Within RPBE-D3//r²SCAN+rVV10, COS on Si(100)-(2×1) where every dimer carries one OH on one atom and one H on the other, the OH always on the same side of the row (coverage 0.85 per nm², reacted: its O on 1 Si, its C on 1 Si, inserted into a surface bond, and in the surface 1 Si-Si bond opened) (remark: not checked against measurements; other products may be lower) is found to have an adsorption energy of the reacted state relative to the gas-phase molecule (negative if exothermic) of -0.21 eV.
the reaction C2H5* → C2H4* + H* on Cu(111) was studied in r²SCAN+rVV10//rev-vdW-DF2 (remark: the same calculation in rev-vdW-DF2 missed its lab check), where its activation energy from the adsorbed reactant equals 0.69 eV.
Within LAK ΔSCF on r²SCAN geometries, an O atom (bonded to 1 Al at 1.87 Å and 3 Mo at 2.06 to 2.29 Å; 2.9 Å from the defect's centre; 1.4 Å outside the electrode's outer plane) at interstitial H (1.1 Å outside the electrode's outer plane) in a stack of amorphous Al2O3 between Mo(110) electrodes with 6.2 more O per nm² (remark: atoms' shifts narrowly missed their lab check; one small model of the interface; the stack has a lower, rebuilt form; the oxide's binding energies are probably too high) is found to have an O 1s core-electron binding energy (CEBE) from the Fermi level, with one-line calibration to experiment of 530.62 eV.
A free-standing 1.78 nm thick (111) film of Ir (space group Fm-3m) (8 atomic layers, with 7.8 F atoms/nm² adsorbed in an ordered layer on the top face, 300 K, current along [10-1], by projection on atomic spheres) was studied in r2SCAN meta-GGA, where its ballistic conductance projected onto the F adsorbate, normalized to the total equals 1.0 %, its proportion of the total ballistic conductance G_bal in atomic plane 1, counting from the top equals 13.2 %, its proportion of the total ballistic conductance G_bal in atomic plane 2, counting from the top equals 11.7 %, its proportion of the total ballistic conductance G_bal in atomic plane 3, counting from the top equals 10.9 %, its proportion of the total ballistic conductance G_bal in atomic plane 4, counting from the top equals 11.5 % and its proportion of the total ballistic conductance G_bal in atomic plane 5, counting from the top equals 11.2 %.